DFT results

- hexagonal Ti13In3 intermetallic (space group P-6m2): r²SCAN mass per unit volume 5.58 g/cm³, formation energy ΔEcp relative to the most competing phases 26 meV/atom, cohesive energy (E_coh) 4.38 eV/atom, electronic DOS g(EF) 0.62 per eV per atom